{"formula": "an O vacancy with added H near the interface of amorphous La2O3 on amorphous SiO2", "case": "6.1 Å into the amorphous La2O3 from interface 1", "xc": "HSE06 hybrid DFT", "remark": "one site in one model; the passivant doesn't stay bonded at the defect; its depth differs with its charge; this method missed its lab check", "isotropic hyperfine coupling constant A_iso of the 139La nucleus with the most spin density, charge state +2 [MHz]": 363.3}